With PBEsol on HSE06 geometries, we obtain for interstitial H (charge 0; spin moment 1 μB; 0.9 Å into the amorphous SiO2 from the interface; nearest its centre are H at 0.0 Å, Si at 1.5 Å and O at 2.4 Å) in a stack of SiO$_{2}$ on Si$_{0.75}$Ge$_{0.25}$(001) biaxially strained to the Si lattice constant (remark: atoms' shifts narrowly missed their lab check; one small model of the interface; the alloy is an ordered stand-in) a defect-induced initial-state O 1s binding-energy shift for one atom 2.7 Å from the defect center (higher-valued of 2 site types at that distance) of 0.06 eV, a defect-induced initial-state Si 2p core-level shift for one atom 2.9 Å from the defect center of 0.00 eV, a defect-induced initial-state Si 2p core-level shift for one atom 3.1 Å from the defect center of 0.13 eV, a defect-induced initial-state Si 2p core-level shift for one atom 3.2 Å from the defect center of 0.00 eV, a defect-induced initial-state O 1s core-level shift for one atom 3.2 Å from the defect center of 0.03 eV and a defect-induced initial-state Si 2p core-level shift for one atom 3.5 Å from the defect center of 0.04 eV.